DFT results

With r2SCAN+rVV10, we obtain for AgInTe2 (P-4m2) an occupied Te 5s band center relative to the valence band maximum of -11.33 eV, an electron occupation of the 5p subshell per tellurium atom of 4.5 and an occupied Te 5p band center relative to the valence band maximum of -2.73 eV. Calculations on La$_4$Mn$_6$O$_{19}$ (I23) with r2SCAN+U yield a D(E$_F$) of 0.54 per eV per atom. With hybrid DFT (HSE06), we obtain for ScNi$_4$Bi (F$\bar{4}$3m) a largest magnitude of the magnetisation integrated over one Ni-centred atomic sphere of 0.64 μB and a largest magnitude of the magnetisation integrated over one Sc-centred atomic sphere of 0.17 μB. Calculations on Sr$_2$YMg$_9$ (R$\bar{3}$m) with DFT (r2SCAN) yield a D(E$_F$) of 0.65 per eV per atom. Calculations on DyCoGa (Pnma) with DFT (r2SCAN) yield a plasma energy ħω_p of 2.36 eV, an rms band velocity at the Fermi level of 2.51 ×10⁵ m/s, a figure of merit ρ$_{0λ}$ of 24.1 ×10⁻¹⁶ Ω m², a min. plasma freq. of 1.91 eV, an ω$_p$,max of 2.78 eV and a figure of merit ρλ along the optimal transport axis of 18.4 ×10⁻¹⁶ Ω m². Calculations on Mg2AsH (P21/m) with DFT (r2SCAN) yield an electron density-of-states effective mass of 0.72 mₑ, a CB effective density of states at 300 K of 1.5e+19 cm⁻³, an energy offset of the second conduction band from the first of 0.00 eV, a m$_h$* of 0.57 mₑ, a density-of-states mass m$_d$* for holes of 1.9 mₑ and an effective density of states in the valence band at 300 K of 6.7e+19 cm⁻³. Calculations on Rb2SrCl6 (C2/m) with r2SCAN+rVV10 yield an effective mass of holes in the b direction of 5.7 mₑ, an effective hole mass along a direction 2° from the a axis of 7.5 mₑ and a m* of holes at 2° from the normal to (001) of 26 mₑ. Calculations on CsYFeCl$_6$ (C2) with r2SCAN+U+rVV10 yield an atomic volume of 33 Å³/atom. With r2SCAN+rVV10, we obtain for Ba2RuZnN (P4/mmm) (remark: metallic, and in good metals electrons carry most of the heat) a Pugh's ductility index (B/G) of 2.04, a compressional wave velocity of 4.11 km/s, a transverse speed of sound of 2.24 km/s, an average speed of sound of 2.50 km/s, a T$_D$ of 255 K and a lower limit of lattice thermal conductivity of 0.56 W/m-K. Calculations on Ag$_2$PbNpCl$_8$ (P$\bar{1}$) with hybrid DFT (HSE06) yield a calculated direct gap E$_g$^dir of 2.25 eV. With DFT (r2SCAN), we obtain for Ti$_2$CrGa (P4/mmm) a volume dependence of the magnetic moment, ∂ln m/∂ln V of 3.80 and a bulk modulus −V(∂P/∂V) of 139 GPa. With DFT (r2SCAN), we obtain for Hf5NbC5 (C2/m) a bulk modulus B$_0$ of 227 GPa. With hybrid DFT (HSE06), we obtain for NH$_4$ZnBr$_3$ (P1) a calculated band gap of 4.7 eV. Calculations on Rh$_5$IrB$_4$ (C2/m) with DFT (r2SCAN) yield a mean Bader atomic volume of rhodium of 14.2 Å³, a mean Bader atomic volume of iridium of 15.0 Å³ and a mean Bader atomic volume of boron of 6.5 Å³. With r2SCAN+U, we obtain for YVF$_7$ (P2$_1$/c) a shortest V–F bond length of 1.79 Å and a shortest Y–F bond length of 2.15 Å. Calculations on TlCoVS$_3$ (P2$_1$/m) with DFT (r2SCAN) yield a largest local spin moment inside an integration sphere of 1.92 μB. With DFT (r2SCAN), we obtain for Ni2CuB2 (P4/mbm) a D(E$_F$) of 0.31 per eV per atom. Calculations on CsKMgH$_4$ (Cmcm) with DFT (r2SCAN) yield an atomic volume of 18 Å³/atom. With r2SCAN+rVV10, we obtain for NaHgCl$_3$ (Pnma) a m$_e$*[001] of 0.53 mₑ, an electron mass parallel to the b-axis of 0.61 mₑ and an electron effective mass along [100] of 0.64 mₑ. Calculations on SrPd$_2$Ga$_2$ (P4/nmm) with DFT (r2SCAN) yield a Sr 4d PDOS at E$_F$ (states/eV/Sr atom) of 0.44, a Pd 4d PDOS at E$_F$ (states/eV/Pd atom) of 0.25, a Ga 4s PDOS at E$_F$ (states/eV/Ga atom) of 0.072 and a Ga 4p PDOS at E$_F$ (states/eV/Ga atom) of 0.57. Calculations on Ta3V3Sn2 (R32) with DFT (r2SCAN) yield an electron occupation of the 5p subshell per tin atom of 3.1 and a mean energy of the filled tin 5p states measured from the Fermi level of -3.50 eV. With DFT (r2SCAN), we obtain for CeScO$_3$Cl (C2/m) a r2SCAN E$_g$ w/o SOC of 2.18 eV. Calculations on Zr$_5$Ge$_4$ (Pnma) with DFT (r2SCAN) yield a mean Bader atomic volume of zirconium of 15.7 Å³ and a mean Bader atomic volume of germanium of 23.9 Å³. With r2SCAN+rVV10, we obtain for UCa2Tl3S6 (No. 12) an electron occupation of the 3p subshell per sulfur atom of 4.7 and an occupied S 3p band center relative to the valence band maximum of -1.96 eV.